1. orthorhombic intermetallic CaNiIn4 (Cmcm), monocrystalline with (100) top facet, current flow in the plane of that facet and normal to [001], zero surface specularity: r2SCAN + a Boltzmann size-effect model (remark: not checked against measurements; its bulk resistivity comes from a calculation that missed its lab check) square-wire resistivity at 295 K and 5 nm linewidth 55.9 μΩ·cm, square-wire resistivity at 295 K and 10 nm linewidth 39.3 μΩ·cm, square-wire resistivity at 295 K and 20 nm linewidth 30.4 μΩ·cm